{"formula": "polar dissociation of an isolated RuOF3 molecule to RuOF2⁺ and F⁻ by electron impact", "xc": "CCSD(T)//ωB97X-D3(BJ)", "remark": "not checked against measurements; some of this molecule's thresholds have a large triples correction; a ground state's spin is unsure", "thermodynamic energy threshold E_thr at 0 K [eV]": 10.33}
{"formula": "gas-phase dissociative ionization e⁻ + BMe2(SMe) → BMe(SMe)⁺ + CH3 + 2 e⁻", "xc": "PBE0-D3(BJ)//ωB97X-D3(BJ)", "remark": "not checked against measurements", "thermodynamic energy threshold E_thr at 0 K [eV]": 10.64}
{"formula": "gas-phase ion-pair formation e⁻ + ZnEt(NH2) → Zn(NH2)⁻ + C2H5⁺ + e⁻", "xc": "r²SCAN-D4//ωB97X-D3(BJ)", "remark": "not checked against measurements", "thermodynamic energy threshold E_thr at 0 K [eV]": 9.90}
{"formula": "gas-phase ion-pair formation e⁻ + ZrCp(NH2)3 → Zr(NH2)3⁺ + Cp⁻ + e⁻", "xc": "r²SCAN-D4//ωB97X-D3(BJ)", "remark": "not checked against measurements", "thermodynamic energy threshold E_thr at 0 K [eV]": 7.94}
{"formula": "electron-induced loss of a singly charged chlorine cation from gas-phase MoCl2Br3 leaving neutral MoClBr3 and 2 free electrons", "xc": "PBE0-D3(BJ)//ωB97X-D3(BJ)", "remark": "not checked against measurements", "thermodynamic energy threshold E_thr at 0 K [eV]": 14.81}
{"formula": "gas-phase ion-pair formation e⁻ + Si2Me6 → SiMe2(SiMe3)⁺ + CH3⁻ + e⁻", "xc": "r²SCAN-D4//ωB97X-D3(BJ)", "remark": "not checked against measurements", "thermodynamic energy threshold E_thr at 0 K [eV]": 9.72}
{"formula": "dissociative ionization of gas-phase FeOBr2 by electron impact to give FeOBr⁺ + Br + 2e⁻", "xc": "r²SCAN-D4//ωB97X-D3(BJ)", "remark": "not checked against measurements", "thermodynamic energy threshold E_thr at 0 K [eV]": 12.05}
{"formula": "dissociative electron attachment to gas-phase GaClI yielding GaCl⁻ + I", "xc": "CCSD(T)//ωB97X-D3(BJ)", "remark": "not checked against measurements", "thermodynamic energy threshold E_thr at 0 K [eV]": 0.61}
{"formula": "the gas-phase dissociative ionization e⁻ + CHF3 → CHF2 + F⁺ + 2 e⁻", "xc": "CCSD(T)//ωB97X-D3(BJ)", "thermodynamic energy threshold E_thr at 0 K [eV]": 22.75}
{"formula": "gas-phase dissociative electron attachment e⁻ + C2HF3 → CF2=CH⁻ + F", "case": "parent molecule: trifluoroethylene", "xc": "B2GP-PLYP-D3(BJ)//ωB97X-D3(BJ)", "remark": "not checked against measurements", "thermodynamic energy threshold E_thr at 0 K [eV]": 3.20}
{"formula": "gas-phase dissociative ionization e⁻ + FeCp(NH2) → FeCp⁺ + NH2 + 2 e⁻", "xc": "B2GP-PLYP-D3(BJ)//ωB97X-D3(BJ)", "remark": "not checked against measurements", "thermodynamic energy threshold E_thr at 0 K [eV]": 10.26}
{"formula": "electron-impact cracking of CF3OCF=CF2 gas to CF2OCFCF2⁺ + F + 2e⁻", "case": "parent molecule: perfluoro(methyl vinyl ether)", "xc": "B2GP-PLYP-D3(BJ)//ωB97X-D3(BJ)", "remark": "this method's mean absolute error is over its lab check's limit", "thermodynamic energy threshold E_thr at 0 K [eV]": 13.35}
{"formula": "the gas-phase dissociative ionization e⁻ + NEt3 → CH3CHN(CH2CH3)2⁺ + H + 2 e⁻", "case": "parent molecule: triethylamine", "xc": "B2GP-PLYP-D3(BJ)//ωB97X-D3(BJ)", "remark": "this method's mean absolute error is over its lab check's limit", "thermodynamic energy threshold E_thr at 0 K [eV]": 8.54}
{"formula": "gas-phase ion-pair formation e⁻ + InH3(NMe3) → InH2(NMe3)⁺ + H⁻ + e⁻", "xc": "ωB97M-V//ωB97X-D3(BJ)", "remark": "not checked against measurements", "thermodynamic energy threshold E_thr at 0 K [eV]": 7.85}
{"formula": "dissociative electron capture by gaseous RuCl(OH) to form the RuCl⁻ anion and neutral OH", "xc": "ωB97M-V//ωB97X-D3(BJ)", "remark": "not checked against measurements", "thermodynamic energy threshold E_thr at 0 K [eV]": 2.39}
{"formula": "gas-phase dissociative ionization e⁻ + ZnMe(vinyl) → ZnMe + C2H3⁺ + 2 e⁻", "xc": "CCSD(T)//ωB97X-D3(BJ)", "remark": "not checked against measurements", "thermodynamic energy threshold E_thr at 0 K [eV]": 12.22}
{"formula": "the gas-phase dissociative ionization e⁻ + HfF(NMe2)3 → Hf(NMe2)3⁺ + F + 2 e⁻", "xc": "PBE0-D3(BJ)//ωB97X-D3(BJ)", "remark": "not checked against measurements", "thermodynamic energy threshold E_thr at 0 K [eV]": 12.15}
{"formula": "gas-phase dissociative ionization e⁻ + ZnCl(OtBu) → Zn(OtBu) + Cl⁺ + 2 e⁻", "xc": "r²SCAN-D4//ωB97X-D3(BJ)", "remark": "not checked against measurements", "thermodynamic energy threshold E_thr at 0 K [eV]": 17.48}
{"formula": "gas-phase dissociative ionization e⁻ + Mg(NEt2)(OH) → Mg(OH)⁺ + NEt2 + 2 e⁻", "xc": "r²SCAN-D4//ωB97X-D3(BJ)", "remark": "not checked against measurements", "thermodynamic energy threshold E_thr at 0 K [eV]": 10.20}
{"formula": "the gas-phase dissociative electron attachment e⁻ + VCl3(NCO) → VCl3 + NCO⁻", "xc": "r²SCAN-D4//ωB97X-D3(BJ)", "remark": "not checked against measurements", "thermodynamic energy threshold E_thr at 0 K [eV]": 0.19}
{"formula": "the gas-phase dissociative ionization e⁻ + ZnHF → ZnH + F⁺ + 2 e⁻", "xc": "B2GP-PLYP-D3(BJ)//ωB97X-D3(BJ)", "remark": "not checked against measurements", "thermodynamic energy threshold E_thr at 0 K [eV]": 22.83}
{"formula": "gas-phase dissociative ionization e⁻ + TaCpCl4 → TaCl4 + Cp⁺ + 2 e⁻", "xc": "PBE0-D3(BJ)//ωB97X-D3(BJ)", "remark": "not checked against measurements", "thermodynamic energy threshold E_thr at 0 K [eV]": 11.14}
{"formula": "gas-phase dissociative electron attachment e⁻ + GaMeEt → GaEt + CH3⁻", "xc": "r²SCAN-D4//ωB97X-D3(BJ)", "remark": "not checked against measurements", "thermodynamic energy threshold E_thr at 0 K [eV]": 1.62}
{"formula": "the gas-phase dissociative ionization e⁻ + C5F12 → n-C3F7 + C2F5⁺ + 2 e⁻", "case": "parent molecule: perfluoropentane", "xc": "PBE0-D3(BJ)//ωB97X-D3(BJ)", "thermodynamic energy threshold E_thr at 0 K [eV]": 12.64}